{"compound": "NaCl-type tin arsenide", "method": "r²SCAN+rVV10", "remark": "doubtful: it includes the strain energy of another functional's geometry", "E_form [eV/atom]": -0.1}
{"compound": "MnFePd3Ni3", "space_group": "P-4m2, tetragonal", "system": "-0.8% equibiaxial strain in (100)", "method": "DFT (PBEsol)", "electronic density of states near the Fermi level (within about 0.2 eV) [states/eV per atom]": 0.682, "spin polarization near the Fermi level [%]": -38.97, "maximum atom-resolved spin moment [μ_B]": 3.665, "E(ε) − E(0) [meV per atom]": 1.266, "mean in-plane normal stress in the tension-positive convention [GPa]": -1.975}
{"compound": "GaAl2As3", "space_group": "P3m1", "method": "DFT (PBEsol)", "atomic volume [Å³ per atom]": 23}
{"compound": "κ-Fe3AlC", "space_group": "Pm-3m, cubic", "method": "DFT (PBEsol)", "single-crystal elastic constant C44 [GPa]": 71.81, "maximum atom-resolved spin moment [μ_B]": 1.026, "transverse sound velocity v_t of the polycrystalline aggregate [km/s]": 4.049, "Θ_D (elastic) [K]": 615.3}
{"compound": "cotunnite-type strontium hydride", "space_group": "Pnma, orthorhombic", "system": "-1.2% equibiaxial strain in (001)", "method": "DFT (PBE)", "CBM effective mass [mₑ]": 0.60}
{"compound": "Mn2TiSnO6", "space_group": "R3", "method": "rigid-ion Morse (force field)", "bulk modulus B [GPa]": 173}
{"compound": "BaSrSi4", "space_group": "P2/m, monoclinic", "method": "WC", "atomic volume [Å³ per atom]": 24}
{"compound": "Co6PtNi", "space_group": "P4/mmm, tetragonal", "method": "EAM (force field)", "atomic volume [Å³ per atom]": 11}